[r²SCAN+rVV10] Sr2AgS2I2 (space group I4/mmm, tetragonal): density = 4.88 g/cm³, energy above competing phases = 31 meV/atom, cohesive energy = 3.84 eV/atom, states at Fermi level = 0.11 per eV per atom
[r²SCAN, averaged at 300 K] monoclinic LaBiOS2: mean hole mass = 0.34 mₑ